Computed values

bare rutile TiO$_2$(110), ordered monolayer of the alcohol C8H18O (R-OH → RO* + H*, R = octyl, H* on a surface anion), 3.49 × 10¹⁴ molecules/cm², 2 per cell | optB88-vdW on rev-vdW-DF2 geometries (remark: this kind of calculation missed its lab check; sensitive to the slab's thickness; such changes were mostly too negative; protons moved, so the layer isn't quite the equation's product) | ΔWF upon coating (vacuum-level offset, band bending not included): -1.65 eV